With RPBE, we obtain for a threefold-coordinated Si atom with one dangling bond and three O neighbours, near the interface between SiO2 and Si0.5Ge0.5(001) strained to the Si lattice (3.6 Å into the amorphous SiO2 from interface 2, total charge 0, reaction: Si-Cl + H2O → Si-OH + HCl) (remark: one path at one site in one model; not checked against measurements) a transition-state energy relative to the isolated neutral passivated site and gas-phase H2O of 1.58 eV and an EFS relative to isolated neutral passivated site + H2O(g) of 0.33 eV.